Calculated properties

Q: What does PBEsol (partly with r²SCAN force constants) + T-matrix give for Pd on Si's site in 3C-SiC (F-43m) (charge +2) (remark: not checked against measurements; the defect's scattering is probably a little low; a weak resonance can come from the cell's size; from a small supercell, whose images affect the defect strongly)?
A: The resonant frequency of phonon–defect scattering is 4.1 THz.